DFT results

Calculations on an isolated P impurity in tetragonal NbSiAs in P4/nmm with r2SCAN (remark: it replaces As; with a chemical potential of -0.63 eV for the replaced atom) yield an enthalpy of dissolution of the solute from its elemental form of -0.79 eV.
Calculations on an isolated Ru impurity in cubic Cr₃Ge in Pm-3n with r2SCAN (remark: it replaces Cr; with a chemical potential of 0.0 eV for the replaced atom) yield an enthalpy of dissolution of the solute from its elemental form of -0.27 eV.
Calculations on a dilute Ir solute in La3V2N6 in I4/mmm with r2SCAN (remark: it replaces V; with a chemical potential of -2.29 eV for the replaced atom) yield an enthalpy of dissolution of the solute from its elemental form of 0.81 eV.
With r2SCAN, we obtain for a dilute La solute in ε-Ag3Sn in Pmmn (remark: it replaces Ag; with a chemical potential of 0.0 eV for the replaced atom) an enthalpy of dissolution of the solute from its elemental form of -0.66 eV.